Computed values

CuAu-type Ga0.5In0.5P, P = 1.5 GPa | PBE0@PBE | calculated bandgap 2.40 eV; vs measured: Ga0.5In0.5P (phase not stated) at ambient pressure: band gap = 1.86 eV (lattice-matched to GaAs; varies with ordering)